Compound & Symmetry & Method & Density of states at the Fermi level [per eV per atom] \\
\hline
Sc2HfZn5 & I4/mmm & r²SCAN & 0.44 \\
NdRu3B2 & P6/mmm & r²SCAN & 0.60 \\
PdIn3 & Pnma & r²SCAN & 0.30 \\
alpha-AlTi$_3$C$_2$ & - & r²SCAN & 0.28 \\
Ga$_2$Ag$_4$Mg & #70 & r²SCAN & 0.22 \\
Ir$_2$Y$_2$Si & #15 & r²SCAN & 0.68 \\
Bi$_3$RhSr$_3$ & #12 & r2SCAN+rVV10 & 0.50 \\
In$_5$Ca$_6$N & #167 & r²SCAN & 0.46 \\